Al on the W site at the (103)[010] symmetric tilt grain boundary in C11b WSi2 (solute coverage of one atom per 1.00 nm²) was studied in r2SCAN (remark: not checked against measurements), where its energy of the solute at its most stable segregation site minus that on a substitutional site in bulk WSi2 equals -0.84 eV.